At the r2SCAN level, Mg2Ta2O5 [C2/m] shows a calculated energy band gap of 2.0 eV. At the r2SCAN level, K2O [C2/m] shows a calculated energy band gap of 0.5 eV. At the r2SCAN level, HfTi8PbSi2C6 [P-3m1] shows a density of 6.42 g/cc, an E_compound − E_competing phases of 40 meV/atom, a cohesive energy of the solid of 6.52 eV/atom and a N(E_F) of 0.38 per eV per atom. At the r2SCAN level, Li4TiMo12S16 [P-1] shows a density of 5.09 g/cc and a cohesive energy of the solid of 4.82 eV/atom. According to r²SCAN+U, CuZnNiO3 [Cm] (remark: the magnetic order is undecided) has a largest atomic magnetic moment of 1.65 Bohr magnetons, a magnetisation μ_0M of 0.20 T and an energy of the lowest non-ferromagnetic order relative to the ferromagnetic state of -56 meV per magnetic atom. According to r²SCAN+rVV10, In2HfGeTe6 [P3] has an E_f of -0.5 eV/atom. According to HSE06, BiOsWO7 [P21] (remark: the magnetic order is undecided) has a magnetic moment of 0.0 μB per atom. At the r2SCAN level, LaScHfO5 [C2/m] shows an E_f of -3.7 eV/atom. At the r2SCAN level, Ta4Si3 [Pnma] shows a cell volume per atom of 16 Å3/atom. According to r2SCAN, Mg8Fe2O11 [P-3m1] has a magnetic moment of 0.0 μB per atom. At the r²SCAN+rVV10 level, LaNbV2Se5 [P1] shows an E_f of -1.4 eV/atom. According to r²SCAN+rVV10, ZnInAlAs2Te [Cm] has a magnetic moment of 0.0 μB per atom. At the PBEsol level, Y2Fe3Ru [R-3m] shows a bulk modulus K of 134 GPa. According to r2SCAN, Ti3Mn3Ge2Si [P-62m] has a calculated energy band gap of 0.0 eV. At the G₀W₀@r²SCAN (with r²SCAN's spin-orbit coupling added) level, Na2W4O13 [C2/m] shows a calculated smallest direct gap from G0W0 with spin-orbit coupling of 3.59 eV and a calculated difference between the direct and fundamental band gaps (G0W0+SOC) of 0.89 eV. At the r2SCAN level, Sr3WTe5 [Pmmm] shows an E_f of -1.1 eV/atom.